First-principles data

Compound & Symmetry & System & Functional & Remark & Result \\
\hline
F-43m ZnSe host with nitrogen incorporated at 3.12% of the selenium lattice positions (6.9×10²⁰ cm⁻³) & - & neutral dopants arranged periodically, fixed undoped r2SCAN cell, without spin-orbit interaction & LAK on r2SCAN geometries & the same calculation in HSE06 missed its lab check & increase in the optical absorption threshold energy 0.085 eV; optical (conductivity) effective mass of holes 0.757 m0; unscreened plasma energy ħω_p 1.12 eV \\
amorphous Ga-Zn mixed oxide with a molar Ga-to-Zn ratio of 1:2 & - & O atom (bonded to 1 Ga and 3 Zn; to 1 Ga and 2 Zn without the defect; 3.87 Å from the defect) at interstitial H (charge -1; as a hydroxyl; nearest metals Zn at 2.4 Å, Zn at 2.5 Å, Zn at 2.6 Å, Zn at 2.6 Å and Ga at 3.2 Å) & HSE06 on r2SCAN geometries & such values missed their lab check; a learned potential made the glass; metals trap two of the electrons, and in HSE06 such forms are almost never as stable as charge +1; includes a lasting rearrangement of the glass & ¹⁷O quadrupole coupling constant (C_Q) -2.62 MHz \\
amorphous InGaZnO_x (In/Ga/Zn molar ratio 1/3/6) & - & O atom (bonded to 1 In, 1 Ga and 2 Zn at 1.90 to 2.28 Å), quenched sample no. 5, free of defects & HSE06 on r2SCAN geometries & such values missed their lab check; a learned potential made the glass & ¹⁷O quadrupole coupling constant (C_Q) -2.07 MHz \\
transition state of the gas-phase protolysis Ru(CH3)Cp(CO)2 + CH3OH → Ru(CH3O)Cp(CO)2 + CH4 & - & singlet pathway, elementary step 2 of 2 & ωB97X-D3(BJ) & - & imaginary frequency magnitude 58 cm^-1; r(C–O) for the extra bond linking the two reactants 1.41 Å; Mayer bond index of the additional C–O bond joining the two reactants 0.77; sum of Hirshfeld charges on the atoms of the first reactant -0.02 e \\
amorphous Ga-Zn mixed oxide with a molar Ga-to-Zn ratio of 2:1 & - & O atom (bonded to 2 Ga and 1 Zn; 3.40 Å from the defect) at an O vacancy holding one H (charge +1; as H on metal; the missing O was bonded to 2 Ga and 1 Zn; nearest metals Ga at 1.7 Å, Zn at 1.8 Å, Ga at 3.0 Å, Zn at 3.3 Å and Ga at 3.5 Å) & LAK on r2SCAN geometries & such values missed their lab check; a learned potential made the glass & ¹⁷O quadrupole coupling constant (C_Q) 5.17 MHz \\
unsaturated bond on a Si atom bonded to three O atoms, close to the interface of SiO$_{2}$ on Si(001) & - & 3.1 Å into the amorphous SiO2 from interface 1, total charge 0, reaction: Si• + HCl → Si-Cl + H & r2SCAN & one path at one site in one model; only H's modes are counted, with one too many at the saddle; not checked against measurements & zero-point energy contribution to the forward reaction barrier for hydrogen (¹H) -0.101 eV; forward-barrier shift from zero-point motion with deuterium -0.072 eV; zero-point shift of the backward barrier, protium 0.074 eV; ΔZPE of the reverse barrier with deuterium 0.053 eV; zero-point energy correction to the reaction energy, with hydrogen -0.176 eV; ZPE correction to ΔE$_{rxn}$ with D in place of H -0.124 eV \\
bixbyite diindium trioxide & Ia$\bar{3}$ & pair made of a molybdenum-for-indium substitution and a nitrogen-for-oxygen substitution, charge +2, C1 symmetry, local vibrational mode: the 2nd highest of 4 found about its light atoms, mostly of atoms other than the defect's N & PBEsol at r2SCAN's lattice & its lab check passed, but had no case like this & mode frequency (harmonic) 652 cm^-1 \\
dinickel silicide & Pnma & native nickel interstitial & PBEsol & the same calculation in r2SCAN missed its lab check on diffusion in compounds; the path runs obliquely to this direction & migration barrier along the a axis 0.33 eV; activation energy for diffusion along a (formation + migration), stoichiometric crystal at 300 °C 3.65 eV \\